{"formula": "Hf2S3Se3Zr", "sg": "P3m1, #156", "xc": "LDA", "remark": "doubtful: the gap is so narrow that the bands may be crossed or inverted", "computed smallest direct gap [eV]": 0.810}